| formula | method | remark | result |
|---|---|---|---|
| PtSeS/MgAl2Se4 bilayer | r2SCAN+rVV10 with HSE06 band edges | this method failed a lab check: barrier for holes | VBO (MgAl2Se4 relative to PtSeS) 1.29 eV |
| Fe(110)/single-layer MoSSe (S side down) junction | r2SCAN+rVV10 | - | work of separation without relaxation 1.66 J m-2; interface distance d 2.10 Å; work function Φ of the contact 5.06 eV; vacuum-level shift ΔE_vac upon sheet adsorption -0.784 eV |
| film of SrTiO3(100) on Ba2MgWO6(100) | r2SCAN+rVV10 | - | work of separation 2.89 J m-2; closest atomic contact across the interface 1.87 Å; interfacial dipole 2.48 eV |
| Ru3Zr–Al2O3 interface | r2SCAN | a learned potential made the glass | work function of the metal surface exposed by separating the interface 3.74 eV; ideal work of separation with unrelaxed surfaces 2.50 J m-2 |